eulytine (bismuth orthosilicate) by r²SCAN+rVV10 → ρ_calc 6.87 g/cm^3, energy relative to the most stable decomposition products -18 meV/atom, cohesive energy (E_coh) 5.32 eV/atom; vs experimental value: density 6750 kg/m³ (eulytite)
Ca3Ga2O6 (calcium gallium oxide) (space group #26) by r2SCAN → ρ_calc 4.45 g/cm^3, energy relative to the most stable decomposition products 84 meV/atom, cohesive energy (E_coh) 5.30 eV/atom
defect chalcopyrite CdAl2Te4 by r2SCAN → ρ_calc 4.86 g/cm^3, energy relative to the most stable decomposition products -22 meV/atom, cohesive energy (E_coh) 3.06 eV/atom; vs experimental value: density 5.1 g/cm³ (defect chalcopyrite (uncertain))
Tb-Pd-Bi compound Tb5Pd2Bi (space group #140) by r2SCAN → ρ_calc 9.62 g/cm^3, energy relative to the most stable decomposition products 7 meV/atom, D(EF) 0.72 per eV per atom
Mn2Pd3CuIn2 (space group R3m) by r2SCAN → ρ_calc 9.42 g/cm^3, energy relative to the most stable decomposition products 33 meV/atom, cohesive energy (E_coh) 3.86 eV/atom, D(EF) 0.33 per eV per atom
Ti4As2O11 (space group C2/c) by r2SCAN → ρ_calc 4.12 g/cm^3, energy relative to the most stable decomposition products 31 meV/atom, cohesive energy (E_coh) 5.97 eV/atom
AgAuS (space group P21/m) by r2SCAN → ρ_calc 8.16 g/cm^3, energy relative to the most stable decomposition products 52 meV/atom, cohesive energy (E_coh) 3.18 eV/atom; vs experimental value: AgAuS (petrovskaite): density 9.44 g/cm³ (X-ray density)
Sc-Ni-Ga compound ScNi3Ga2 (space group #194) by r2SCAN → ρ_calc 7.45 g/cm^3, energy relative to the most stable decomposition products -16 meV/atom, cohesive energy (E_coh) 4.50 eV/atom, D(EF) 0.45 per eV per atom
Ba-Ca-Ag compound BaCaAg (space group #14) by r2SCAN → ρ_calc 4.14 g/cm^3, energy relative to the most stable decomposition products 32 meV/atom, cohesive energy (E_coh) 2.51 eV/atom, D(EF) 0.95 per eV per atom
Mo-Ru compound MoRu3 (space group #187) by r2SCAN → ρ_calc 11.82 g/cm^3, energy relative to the most stable decomposition products 108 meV/atom, cohesive energy (E_coh) 6.07 eV/atom, D(EF) 0.97 per eV per atom
KNaCl2 (potassium sodium chloride) (space group #166) by r2SCAN → ρ_calc 2.09 g/cm^3, energy relative to the most stable decomposition products 19 meV/atom, cohesive energy (E_coh) 3.28 eV/atom; vs experimental value: Na0.5K0.5Cl (alloy, Fm-3m): density 2.0368 g/cm³ (directly measured bulk density, includes Schottky defects)
CaAsI (space group #11) by r2SCAN → ρ_calc 4.39 g/cm^3, energy relative to the most stable decomposition products 23 meV/atom, cohesive energy (E_coh) 3.43 eV/atom, D(EF) 0.06 per eV per atom
BaMo2TeO9 (space group P21) by r²SCAN+rVV10 → ρ_calc 5.55 g/cm^3, energy relative to the most stable decomposition products -9 meV/atom, cohesive energy (E_coh) 5.44 eV/atom
CsCl-type NiGa by LDA → ρ_calc 9.30 g/cm^3, energy relative to the most stable decomposition products 39 meV/atom, D(EF) 0.40 per eV per atom
LiVOF4 (space group #2) by r2SCAN → ρ_calc 3.05 g/cm^3, energy relative to the most stable decomposition products 81 meV/atom, cohesive energy (E_coh) 4.71 eV/atom
TbAgSe2 (terbium silver selenide) (space group #109) by HSE06 → ρ_calc 7.03 g/cm^3, energy relative to the most stable decomposition products 37 meV/atom; vs experimental value: TbAgSe2 (tetragonal, AgYbS2 type, I41md): density 7.17 g/cm³ (X-ray)
Ti-Be compound TiBe4 (space group #139) by r2SCAN → ρ_calc 2.81 g/cm^3, energy relative to the most stable decomposition products 130 meV/atom, cohesive energy (E_coh) 4.08 eV/atom, D(EF) 0.36 per eV per atom
Pd8Pt7RuF48 (space group R-3) by r²SCAN0 → ρ_calc 6.38 g/cm^3, energy relative to the most stable decomposition products 1 meV/atom
RuSb3 (space group Im-3) by r2SCAN → ρ_calc 7.63 g/cm^3, energy relative to the most stable decomposition products 69 meV/atom, cohesive energy (E_coh) 3.63 eV/atom, D(EF) 1.04 per eV per atom
NaTbO2 (sodium terbium oxide) (space group #141) by r2SCAN → ρ_calc 6.46 g/cm^3, energy relative to the most stable decomposition products -118 meV/atom
orthorhombic CaMoO3 by r²SCAN+U → ρ_calc 5.10 g/cm^3, energy relative to the most stable decomposition products 6 meV/atom; vs experimental value: density 5.171 g/cm³ (perovskite type, X-ray cell volume)
Hf2Ta2C3 (space group R-3m) by r2SCAN → ρ_calc 13.73 g/cm^3, energy relative to the most stable decomposition products 3 meV/atom, cohesive energy (E_coh) 8.27 eV/atom, D(EF) 0.22 per eV per atom
Ba24Zr5RuO36 (space group P-3) by r2SCAN → ρ_calc 6.11 g/cm^3, energy relative to the most stable decomposition products 44 meV/atom, cohesive energy (E_coh) 5.81 eV/atom
Mn-Fe-Ga compound Mn4FeGa (space group #12) by r²SCAN+rVV10 → ρ_calc 7.29 g/cm^3, energy relative to the most stable decomposition products 5 meV/atom, cohesive energy (E_coh) 3.76 eV/atom, D(EF) 0.38 per eV per atom
BiIrO4 (bismuth iridium oxide) (space group #14) by r2SCAN → ρ_calc 10.20 g/cm^3, energy relative to the most stable decomposition products 28 meV/atom, cohesive energy (E_coh) 4.48 eV/atom, D(EF) 0.44 per eV per atom
Pr2Zr3O8Cl2 (space group #60) by r2SCAN → ρ_calc 5.07 g/cm^3, energy relative to the most stable decomposition products 97 meV/atom
Cu2GeTe3 (copper germanium telluride) (space group #44) by r2SCAN → ρ_calc 6.02 g/cm^3, energy relative to the most stable decomposition products 12 meV/atom, cohesive energy (E_coh) 3.20 eV/atom, D(EF) 0.16 per eV per atom; vs experimental value: Cu2GeTe3 (ZnS type): density 6.11 g/cm³ (X-ray)
MgHgO2 (magnesium mercury oxide) (space group #166) by r2SCAN → ρ_calc 8.00 g/cm^3, cohesive energy (E_coh) 3.65 eV/atom
La2Pb5 (space group Cmmm) by r²SCAN+rVV10 → ρ_calc 10.38 g/cm^3, energy relative to the most stable decomposition products -7 meV/atom, cohesive energy (E_coh) 4.05 eV/atom, D(EF) 0.43 per eV per atom
Y2Fe2B2C (space group #12) by r2SCAN → ρ_calc 5.74 g/cm^3, energy relative to the most stable decomposition products 45 meV/atom, cohesive energy (E_coh) 5.75 eV/atom, D(EF) 0.32 per eV per atom
MgPd2Si (space group Pnma) by r2SCAN → ρ_calc 7.05 g/cm^3, energy relative to the most stable decomposition products 15 meV/atom, cohesive energy (E_coh) 4.32 eV/atom, D(EF) 0.37 per eV per atom
SiAs2Se4 (space group #166) by rev-vdW-DF2 → ρ_calc 5.27 g/cm^3, energy relative to the most stable decomposition products 138 meV/atom